Simulation summary

TaZrSi$_{2}$ [R-3m], under biaxial strain of +1% in the (0001) plane | MACE-MPA-0 (machine-learned potential) | lowest optical phonon at the zone centre (negative if imaginary): 133.6 cm⁻¹
Sr$_{2}$PdO$_{3}$ [Immm], (001) in-plane biaxial strain of +3.6%, no out-of-plane cell relaxation | r2SCAN | lowest optical phonon at the zone centre (negative if imaginary): 15.03 cm⁻¹
cobalt blue (CoAl$_{2}$O$_{4}$), under biaxial strain of +2.4% in the (001) plane | PET-OMat-S (machine-learned potential) | lowest optical phonon at the zone centre (negative if imaginary): 175.6 cm⁻¹
CaHgGeSe$_{3}$ [P-6] | PET-OMat-S (machine-learned potential) | lowest optical phonon at the zone centre (negative if imaginary): 31.17 cm⁻¹
SnSe (tin(II) selenide), 2D sheet, biaxial in-plane strain ε = +2.4% | r2SCAN | lowest optical phonon at the zone centre (negative if imaginary): 56.95 cm⁻¹
Au$_{4}$PbSiP$_{4}$ [Amm2] | PET-OMat-S (machine-learned potential) | lowest optical phonon at the zone centre (negative if imaginary): -39.46 cm⁻¹
YScBN3 [P3m1] | PET-MAD-S 1.6 (machine-learned potential) | lowest optical phonon at the zone centre (negative if imaginary): -530.8 cm⁻¹
ScGa2AlN4 [P-42m] | MACE-MPA-0+D3(BJ) (machine-learned potential) | lowest optical phonon at the zone centre (negative if imaginary): 163.4 cm⁻¹
Pb2Hg2SSe3 [Pm] | PET-OMat-S (machine-learned potential) | lowest optical phonon at the zone centre (negative if imaginary): 25.80 cm⁻¹
SiNiGe [P6$_{3}$/mmc] | SevenNet-l3i5 (machine-learned potential) | lowest optical phonon at the zone centre (negative if imaginary): -150.9 cm⁻¹
wurtzite aluminium phosphide | r2SCAN | lowest optical phonon at the zone centre (negative if imaginary): 111.7 cm⁻¹
SnOS [P4/nmm] | WC | lowest optical phonon at the zone centre (negative if imaginary): -52.18 cm⁻¹
CsRu$_{2}$O$_{6}$ [Fd-3m] | MACE-MPA-0 (machine-learned potential) | lowest optical phonon at the zone centre (negative if imaginary): 29.12 cm⁻¹
MoAg [Cmmm], [010]–[100] shear strain: +2.25% | PBEsol | lowest optical phonon at the zone centre (negative if imaginary): 71.63 cm⁻¹
BN (boron nitride) [P-6m2], under biaxial strain of +3% in the (0001) plane | GFN1-xTB (tight binding) | lowest optical phonon at the zone centre (negative if imaginary): 12.96 cm⁻¹
KLaHf$_{2}$O$_{6}$ [I-42m], ε_[001] = +3%, uniaxial | r2SCAN+D3(BJ) | lowest optical phonon at the zone centre (negative if imaginary): -55.75 cm⁻¹
InGa4P2Bi3 [R3m] | PET-MAD-S 1.6 (machine-learned potential) | lowest optical phonon at the zone centre (negative if imaginary): 28.61 cm⁻¹
zinc-blende cadmium(II) oxide, under biaxial strain of +1% in the (110) plane | MACE-MPA-0 (machine-learned potential) | lowest optical phonon at the zone centre (negative if imaginary): 297.7 cm⁻¹
W$_{3}$Al [Pm-3n] | LDA | lowest optical phonon at the zone centre (negative if imaginary): 127.3 cm⁻¹
ordered Zr$_{0.5}$Ti$_{0.5}$Ni [Pm] | PET-OMat-S (machine-learned potential) (remark: doubtful) | lowest optical phonon at the zone centre (negative if imaginary): 131.8 cm⁻¹
GeBiSbS4 [I-4m2] | PET-MAD-S 1.6 (machine-learned potential) | lowest optical phonon at the zone centre (negative if imaginary): -210.8 cm⁻¹
NaAlH4 [I41/a] | PBEsol | lowest optical phonon at the zone centre (negative if imaginary): 123.8 cm⁻¹
Na$_{2}$OsBr$_{6}$ [Fm-3m] | MACE-MPA-0 (machine-learned potential) | lowest optical phonon at the zone centre (negative if imaginary): -72.90 cm⁻¹
V$_{2}$ZrSnH$_{2}$ [Pmm2] | PET-OMat-S (machine-learned potential) (remark: doubtful) | lowest optical phonon at the zone centre (negative if imaginary): 99.65 cm⁻¹
Sr$_{2}$TiSnO$_{6}$ [I4/m], ε_[100] = +1.6%, uniaxial | MACE-MPA-0 (machine-learned potential) | lowest optical phonon at the zone centre (negative if imaginary): -66.10 cm⁻¹
SrTiNi$_{2}$P$_{2}$ [R3m] | PET-OMat-S (machine-learned potential) | lowest optical phonon at the zone centre (negative if imaginary): 73.80 cm⁻¹
KO$_{3}$Br [R3m], ε_[1-100] = +2.4%, uniaxial | PBE | lowest optical phonon at the zone centre (negative if imaginary): 65.44 cm⁻¹ | mean electronic relative permittivity: 2.703 | long-wavelength refractive index (mean over directions): 1.644; vs measured: unstrained KO3Br (trigonal, R3m): refractive index 1.678 (at 589 nm, in the basal plane)
In$_{2}$GaTl$_{2}$Sb$_{5}$ [Imm2] | MACE-MPA-0 (machine-learned potential) | lowest optical phonon at the zone centre (negative if imaginary): 29.16 cm⁻¹
Cd4Se3S [P-43m] | PET-OMat-S (machine-learned potential) | lowest optical phonon at the zone centre (negative if imaginary): 43.85 cm⁻¹
GeBiSbTe4, 2D sheet | PET-OMat-S (machine-learned potential) | lowest optical phonon at the zone centre (negative if imaginary): 14.86 cm⁻¹
HfSiTe (hafnium silicon telluride), 2D sheet, biaxial in-plane strain ε = +0.5% | r2SCAN | lowest optical phonon at the zone centre (negative if imaginary): 59.11 cm⁻¹
Cs$_{2}$SnBr$_{6}$ (cesium tin(IV) bromide) [Fm-3m] | PET-OMat-S (machine-learned potential) | lowest optical phonon at the zone centre (negative if imaginary): 19.39 cm⁻¹